According to HSEsol, Ag2CuAl2 [R3m, no. 160] has a DOS within ~0.4 eV of EF of 0.251 states/eV per atom.
According to hybrid DFT (HSE06), Sc4NbCo5 (101) [P4/mmm, no. 123] (12.1 Å film) has a calculated energy gap of 0.0 eV.
At the r²SCAN+SOC level, BaLa2Zn3 (110) [P4/mmm, no. 123] (8.0 Å film) shows a work function Φ of 2.8 eV.
According to DFT (LDA), SrPbHf2O6 [Cm, no. 8] (remark: doubtful: it includes the strain energy of another functional's geometry) has a formation enthalpy of -3.2 eV atom⁻¹.
At the DFT (r2SCAN) level, neutral Va_{P} (site 5 of 5) in Ga5AlP5As [P1, no. 1] (24-atom cell) shows a calculated electronic gap between occupied and empty levels of 0.000 eV.
According to DFT (r2SCAN), Cd3ZnS2Te2 [P3m1] has a formation enthalpy of -0.7 eV atom⁻¹.
At the mTASK level, YMoN3 (010) [Pmc2_1, no. 26] (11.8 Å film) shows a CBM depth below vacuum of 2.8 eV.
According to rev-vdW-DF2, Ba3Sr5Mg [Imm2] (remark: doubtful: it includes the strain energy of another functional's geometry) has a formation enthalpy of 0.0 eV atom⁻¹.
At the optB88-vdW level, neutral Va_{Rh} in ZrRhNiIn [F-43m, no. 216] (32-atom cell) shows a DOS within ~0.4 eV of EF of 0.766 states/eV per atom.
According to DFT (r2SCAN), In5AlAsP5 [R3, no. 146] has a formation enthalpy of -0.4 eV atom⁻¹.
At the vdW-DF3-opt1 level, NbSe2Cl2 [P-1, no. 2] shows a calculated direct gap Eg,dir of 1.076 eV.
At the TM level, the (010) surface of SnSi6C [Cm] (3.6 Å film) shows a CBM depth below vacuum of 4.2 eV.
According to DFT (r2SCAN), Au_{Ir} (site 1 of 2) in Ti2MnIr2NiAl2 [P-4m2, no. 115] (1 in 8) has an a-axis length of 4.213 Å, a unit-cell edge length c of 6.076 Å, a mean dopant–neighbour distance over the 8 closest atoms of 2.639 Å and a volumetric strain based on volume per atom of 0.866 %.
At the DFT (r2SCAN) level, Al substituting for Ni (6-fold site) in ScNi5 [P6/mmm] (3.33% Al) shows a DOS within ~0.4 eV of EF of 0.878 states/eV per atom, a spin polarization P close to the Fermi level of -40.20 % and a max. atomic spin moment ms of 0.437 Bohr magnetons.
At the PBEsol+D3(BJ) level, Cu4As (110) [I4/m, no. 87] (12.3 Å film) (remark: doubtful: it includes the strain energy of another functional's geometry) shows a surface energy per unit area of 2.7 J/m^2.
At the DFT (PBEsol) level, Ce2Ni2Sn [Immm] shows a magnetization M of 0.1 μ_B/atom.